First-principles data

Formula	Symmetry	Case	Functional	Result
Pd5Cu2In2	P4/mmm	-	r²SCAN	cell volume per atom 15.2 A^3/atom
triclinic V2Mo2O11 (vanadium molybdenum oxide)	P1, no. 1	-	r²SCAN+U, of the electrons alone, at long wavelengths	optical birefringence 0.346; index of refraction 2.225
SnS	P213	temperature: 300, carriers: holes, doping: 19	strained cells' stresses (r²SCAN+rVV10)	AMSET input longitudinal modulus 52 GPa
La2HfTiO4N2	P21	-	r²SCAN	D_calc 7.54 g/cm^3; ΔE vs. competing phases 17 meV atom⁻¹; atomisation energy per atom 7.03 eV per atom